Calculated properties

At the PBE+D3(BJ) level, NbW3Te8 (Pm) shows a N(E) within ~0.4 eV of EF of 0.313 states/eV per atom.
According to DFT-PBE, WZrN2 (P-6) has a N(E) within ~0.4 eV of EF of 0.141 states/eV per atom.